crystal & symmetry & case & functional & remark & result \\
\hline
aluminum & #225 & cobalt atoms randomly occupying aluminum lattice sites, 12.0 per 100 lattice sites, begun with parallel moments & LDA on PBEsol geometries & - & mean absolute value of the on-site magnetic moments m_i 0.00 μB; largest local magnetic moment magnitude 0.00 μB \\
Ir(111) surface with a 1/4 ML (2×2) oxygen overlayer in fcc hollow sites & - & surface O atom (bonded to H, and to Si of the adsorbate; 1.9 Å above the adsorbate-free surface's top heavy atom) beside reacted SiH3(NMe2) (split into C2H7NSi (on Ir and O), H (on Ir) and OH (with O from the slab, with no bond to the surface)), coverage 0.98 per nm² & r2SCAN+rVV10 & other products may be lower & length of the O–H bond 0.96 Å; distance from surface O to the bonded Si atom of the adsorbate 1.64 Å \\
gallium arsenide & - & arsenic–vacancy complex (As_Ga–v_Ga), net spin 2 μB at charge +1 and 1 μB at charge 0 & r2SCAN meta-GGA & the same atoms are lower as another defect; the spin is unsure; depends on the cell's size; from an extrapolated curve; such barriers missed their lab check, and real ones can be far lower & classical barrier for electron capture at charge state +1 (configuration-coordinate diagram) 2.16 eV \\
bare Ta(110) & - & Cl atom (bonded to Mo) of intact adsorbed MoCl5, coverage 0.81 per nm² & PBEsol ΔSCF on r2SCAN+rVV10 geometries & its lab check passed, but had no case like this; at best metastable, as a reacted form is lower; a charge-transfer final state, so the main line may lie higher & binding energy of the Cl 2p3/2 photoemission line (zero at the Fermi level, calibrated using one measured line) 197.49 eV \\
amorphous La2Si2O7 & - & one Ar atom, at one cell's lowest site, centred 2.89 Å from the nearest atom of the undisturbed glass, closest contact Ar to O 2.99 Å, at rest & r2SCAN+rVV10 & a learned potential made the glass & ω_harm of the guest (highest mode, fixed host) 130 cm-1; harmonic wavenumber ν̃ of the 2nd highest guest mode in a rigid glass matrix 120 cm-1; 3rd highest harmonic frequency from the guest-only partial Hessian 90 cm-1 \\
sublimation 1/2 Zn2(C17H32N3)2(Et)2(s) → ZnC19H37N3(g) (C17H32N3 has SMILES CCN(CC)C(=NC1CCCCC1)[N-]C1CCCCC1) & - & molecular crystal, space group P-1 & rev-vdW-DF2 & this method missed its lab check on differences between like compounds; this functional's sublimation energies depend on the pseudopotentials & sublimation energy at 0 K without ZPE 165.7 kJ mol⁻¹; heat of sublimation at 298 K 162.5 kJ mol⁻¹ \\
amorphous InGaZnO₄ with 6.9 × 10¹⁴ OH groups/cm² & - & reaction O-H* + InMe2(dmp) → O-InMe(dmp)* + CH4 (first ligand exchange; dmp = 3-dimethylaminopropyl), 1.16 nm² cell & r2SCAN+rVV10 & one patch of a glass that a learned potential made & top of the slab's occupied states referenced to vacuum after the step once any gaseous product has left -5.29 eV; energy of the slab's lowest unoccupied state relative to the vacuum level after reaction and removal of any gas-phase product -3.45 eV; Δμ_z per cell (z outward, surface after the step minus surface before, any gaseous product removed) 0.36 e Å \\
GaSb (F-43m) with C on 6.25% of the Sb sites (1.1×10²¹ cm⁻³) & - & periodic array of neutral dopants, at the undoped r2SCAN+rVV10 lattice, no spin-orbit coupling & TASK on r2SCAN geometries & the same calculation in HSE06 missed its lab check & blue shift of the absorption edge 0.174 eV; hole optical effective mass 0.356 m₀; bare plasma frequency ω_p 2.06 eV \\
gallium nitride & - & fluorine–lithium complex (F_N–Li_Ga), charge 0, Cs symmetry, local vibrational mode: the 5th highest of 6, in a phonon gap & r2SCAN meta-GGA & - & fraction of the mode's kinetic energy localized on the defect's Li atom 0.29; squared amplitude of the normalised mass-weighted eigenvector on one N atom at a distance of 1.97 Å from the defect Li 0.21; KE(N)/KE(mode) for N at 1.96 Å from defect Li (higher ratio of 2 such atoms) 0.08; fraction of the mode's kinetic energy on an N atom 1.96 Å from the defect's Li (smaller fraction of 2 such atoms) 0.06; kinetic energy fraction of the mode localized on a Ga atom near the defect 0.06; angle of the mode eigenvector to the crystallographic c axis at the defect's lithium atom 25 deg \\
elementary step Al(CH₃)F₂* + * → AlF₂* + CH₃* on Pt(111) & - & - & r2SCAN+rVV10//rev-vdW-DF2 & the same calculation in rev-vdW-DF2 missed its lab check & saddle-point energy with respect to the gaseous reactant -2.10 eV \\
(101) surface of α-cristobalite SiO₂ with 4.9 Q³ silanols/nm² & - & band of the symmetric N-H stretch of weakly hydrogen-bonded NH2 bonded to N (mixed with the N-H stretch of NH bonded to Mo and N; one mode per cell) at the reacting site after the step O-MoCl4* + N2H4 → O-MoCl3(NHNH2)* + HCl (earlier: MoCl5 binds at O-H and loses Cl as HCl), 1.6 nm² cell & DFT (PBEsol) & the product may have lower forms & average length of the bonds undergoing the stretching vibration 1.029 Å \\
amorphous In-Zn oxide (In:Zn = 1:2) & - & O atom (neighbours Zn at 1.92 Å (which has 4 O), Zn at 1.97 Å (4 O), Zn at 1.99 Å (4 O), In at 2.22 Å (6 O); 3.55 Å from the defect) at an O vacancy (charge 0; the missing O was bonded to 4 Zn; nearest metals Zn at 1.6 Å, Zn at 1.7 Å, Zn at 1.8 Å, Zn at 2.4 Å and Zn at 3.4 Å) & r2SCAN meta-GGA & such values missed their lab check; a learned potential made the glass; the sign means little, as η is near 1 & ¹⁷O C_Q -1.41 MHz; quadrupolar asymmetry 0.97 \\